First-principles data

Crystal; Space group; Case; Theory; Remark; Result
CoIr16Si15; Cm; -; r²SCAN; the magnetic order is undecided; "highest magnetic moment on any atom 2.12 Bohr magnetons; saturation magnetic polarisation Js 0.00 T; Fermi-level spin polarization magnitude 0.00 %; magnetic energy difference ΔE = E_other − EFM (lowest-energy other order) -1 meV per magnetic atom"
chalcopyrite LiGaTe2; I-42d; (102) surface; r²SCAN; -; surface energy γ 0.35 J/m^2
Zn3AuSr4; P4/mmm, No. 123; -; r²SCAN; -; "shear modulus 19 GPa; Young's modulus E 47 GPa"
CuAg2AsSe4; I-4, No. 82; -; HSE; -; "computed smallest direct gap 0.41 eV; computed Eg (with SOC) 0.35 eV"
InCd2Pt; P6_3/mmc, No. 194; -; r2SCAN+rVV10; -; volume 20.0 A^3/atom
TbSeBr; Pmmn; -; DD-RSH-CAM; 4f levels left out; computed band gap energy Eg from DD-RSH-CAM 3.85 eV
VZr16Pb15O48; P1, No. 1; -; r²SCAN; -; formation energy per atom -2.72 eV atom⁻¹
InZr2C MAX phase; P6_3/mmc, No. 194; -; r²SCAN; -; "smallest principal value of the plasma frequency tensor 1.81 eV; max. eigenvalue of the ωp tensor 4.51 eV; ħω_p,a 4.51 eV; b-axis plasma energy ħω_p 4.51 eV; plasma frequency along the c axis 1.81 eV; root mean square Fermi velocity 6.33 10⁵ m/s"
NbRhO4; I4_1md, No. 109; (100)-oriented surface; r²SCAN; -; surface energy γ 1.06 J/m^2
Sn4In8Cd3CoAs16; I-4m2, No. 119; -; HSE; -; computed band-gap energy 0.59 eV
SnCuTi; P6_3mc, No. 186; -; r²SCAN; -; "calculated density 7.59 g/cm^3; energy above the convex hull of competing phases 8 meV atom⁻¹; atomization energy per atom 4.18 eV atom⁻¹; density of states at the Fermi energy 0.39 per eV per atom"
CoOs2B2; P4/mbm; (111) surface; r²SCAN; -; workfunction 5.20 eV
orthorhombic tin tungstate; -; Pd_i; r2SCAN, against HSE06's band edges; -; "donor level below the CBM 0.82 eV; depth of the deepest CTL from the closest band edge 0.99 eV"
ZnLiKO2; C2/m, No. 12; -; r²SCAN; -; "ε_STH − ε_VBM 1.14 eV; energy gain upon hole self-trapping 0.305 eV"
lead zirconate (PbZrO3); Amm2, No. 38; (100)-oriented surface, atoms: as cut; r2SCAN+rVV10; -; "E_vac − E_VBM (semilocal DFT) 4.97 eV; electron affinity at the semilocal level 1.91 eV"
Sc2NH; P3m1, No. 156; (10-13)-oriented surface; GGA-PBEsol; -; surface energy γ 1.33 J/m^2